DFT results

## rhombohedral ordered Mg0.5Zn0.5O (space group R-3m), R-3m order with 12% unlike pairs
rigid-ion Morse (force field) results
configurational energy relative to the ordered R-3m structure containing 25% unlike pairs: 0.119 meV per atom